DFT results

With DFT (PBE), we obtain for a neutral Nb vacancy in BaSrNb2O6 (Fm-3m) (30-atom cell) a mean density of states in a window of roughly ±0.4 eV centred on EF of 0.075 states/eV per atom.

With r2SCAN meta-GGA, we obtain for a TiAs(11-20) slab (P6_3/mmc) (9.0 Å slab) a mean density of states in a window of roughly ±0.4 eV centred on EF of 0.707 states/eV per atom.

Calculations on HfN (Fm-3m) with BLYP yield a mean density of states in a window of roughly ±0.4 eV centred on EF of 0.282 states/eV per atom.

Calculations on Pd substituting for Pt in PtHg4 (Im-3m) (1 in 5) with r2SCAN meta-GGA yield a mean density of states in a window of roughly ±0.4 eV centred on EF of 0.189 states/eV per atom.

Calculations on a neutral W-on-Mo antisite defect in Mo3WZrHf (R3m) (24-atom simulation cell) with r2SCAN meta-GGA yield a mean density of states in a window of roughly ±0.4 eV centred on EF of 0.493 states/eV per atom.

Calculations on LaYNi2C4 (Pmm2) with DFT (PBE) yield a mean density of states in a window of roughly ±0.4 eV centred on EF of 0.375 states/eV per atom.

With DFT (PBE), we obtain for a neutral Al-on-Co antisite defect in Al2RuCo (Fm-3m) (32-atom simulation cell) a mean density of states in a window of roughly ±0.4 eV centred on EF of 0.340 states/eV per atom.

With WC, we obtain for a neutral Mg-on-Sn antisite defect in L12 SnMg3 (32-atom simulation cell) (remark: doubtful) a mean density of states in a window of roughly ±0.4 eV centred on EF of 0.423 states/eV per atom.

Calculations on Ti8C5 (R-3m) with r2SCAN meta-GGA yield a mean density of states in a window of roughly ±0.4 eV centred on EF of 0.471 states/eV per atom.

With r2SCAN meta-GGA, we obtain for NbTiSrBaO6 (F-43m) a mean density of states in a window of roughly ±0.4 eV centred on EF of 0.209 states/eV per atom.

Calculations on a neutral S vacancy defect in TaSSe (P6_3mc) (24-atom simulation cell) with rev-vdW-DF2 yield a mean density of states in a window of roughly ±0.4 eV centred on EF of 0.504 states/eV per atom.

Calculations on a neutral H interstitial in beta-tin Si (32-atom simulation cell) with DFT-LDA (remark: doubtful: the k-mesh, or the interpolation on it, may be too coarse) yield a mean density of states in a window of roughly ±0.4 eV centred on EF of 0.385 states/eV per atom.